{"compound": "Sc-doped m-HfO2 (P21/c), 6.25 cat% Sc, with 1.56% compensating O vacancies", "system": "clamped to the polar phase's (001) plane at +1% biaxial strain, in its own lowest orientation, one quasi-random Hf30Sc2O63 cell", "method": "DFT (r2SCAN)", "remark": "not checked against measurements", "⟨ε^S⟩, static relative permittivity": 18.1, "ε_⊥ at constant strain (long axis ∥ film normal, twofold axis in the film plane)": 15.4, "ε_∞ (mean)": 4.53, "minimum principal value of the static relative permittivity tensor at fixed strain": 15.1, "middle principal static relative permittivity at fixed strain": 19.5, "ε_max^S (static, largest principal value)": 19.8}
{"compound": "an antiparallel bilayer of SnS2 on GaS in AbbA CbA stacking", "system": "sites lettered from the bottom, anions in capitals, strained to a common lattice", "method": "rev-vdW-DF2", "remark": "not checked against measurements", "calculated band gap [eV]": 0.93}
{"compound": "gas-phase reaction AsH2Et → AsH3 + C2H4", "method": "ωB97M-V//PBE0-D3(BJ)", "remark": "not checked against measurements", "one-step enthalpy of the transition state relative to the reactants at 298 K [kJ/mol]": 275.9, "ΔG^‡ for one step at 298 K, 1 bar [kJ/mol]": 275, "ΔG^‡ for one step at 500 K, 1 bar [kJ/mol]": 274, "ΔG^‡ for one step at 700 K, 1 bar [kJ/mol]": 273}
{"compound": "D8m Mo5Si3", "method": "RPBE//rev-vdW-DF2", "ΔE_f [eV per atom]": -0.39, "expt.": "formation enthalpy -74.1 kcal/mol (298 K)"}